## AlBiCd2O6 in R3, rhombohedral
an optimally tuned hybrid (PBE-based, with a spin-orbit correction) results
offset of the lowest direct gap above the band gap, calculated with the optimally tuned hybrid: 0.08 eV

## (111) Al8Mn4Tb surface in I4/mmm, tetragonal
r2SCAN results
specific surface energy: 1.57 J/m^2

## K4Se8Sn3 in Ccce, orthorhombic
HSE06 results
computed bandgap energy: 2.41 eV

## AsCd2Sb3Sn2 in C2, monoclinic, cobalt in an interstitial position
the study of a defect (r2SCAN+rVV10, against HSE06's band edges) results
defect formation enthalpy at mid-gap EF under the growth conditions most favourable to the defect: 2.00 eV
midgap interstitial formation energy E_form relative to the elemental phase: 1.54 eV

## ClCu8F31Sr8 in Cm, monoclinic
r2SCAN+U results
E_form: -3.03 eV/atom

## NdVO4 in I41/amd
HSE06 results
remark: 4f levels left out
computed min. direct gap: 4.61 eV
experiment: optical gap = 3.72 eV (zircon, single crystal, 298 K, UV-vis absorption)

## NbW4 in R-3m, rhombohedral
r2SCAN results
E_form: -0.05 eV/atom

## (010) BaGeO4Pb surface in P2_12_12_1, orthorhombic
r2SCAN results
E_vac − E_VBM: 6.07 eV

## Bi2Se in P-3m1, trigonal
r2SCAN+D4 results
mass per unit volume: 8.58 g/cm³
decomposition energy (negative if stable): 7 meV atom⁻¹
density of states at the Fermi energy: 0.05 per eV per atom

## GaAlN2 in P3m1
AFQMC on the volume (with the RPA's size correction) results
AFQMC equilibrium volume: 10.99 A^3/atom
relative AFQMC correction to the equilibrium volume: 0.8 %
bulk modulus K calculated with AFQMC: 199 GPa

## Ni31Sc in I4/mmm, tetragonal
r2SCAN results
volume per atom: 10.8 A^3/atom

## (100) Bi3CoNb12O36 surface in P1, triclinic
r2SCAN results
remark: perhaps lowered by a distortion
specific surface energy: 0.71 J/m^2

## Pt3Cd2 in P4/m, (201) surface
r2SCAN results
specific surface energy: 1.42 J/m^2

## Ca7O88Ta32Zn in C2, monoclinic
HSE06 results
computed bandgap energy: 5.01 eV

## CuIn2PS2 in I-4m2, tetragonal
r2SCAN results
degree of elongation of the equilibrium particle shape: 1
equilibrium crystal shape (ECS) flatness: 2.03
percentage area of the main crystallographic form in the equilibrium habit: 41 %
weighted surface energy of the Wulff shape: 0.47 J/m^2
formation energy E_f of 5 nm NPs: -0.443 eV/atom
Wulff shape sphericity Ψ: 0.83

## As2BaCuO7 in P2_1/c, monoclinic
r2SCAN results
mass per unit volume: 4.79 g/cm³
decomposition energy (negative if stable): -17 meV atom⁻¹
cohesive energy (E_coh): 4.60 eV/atom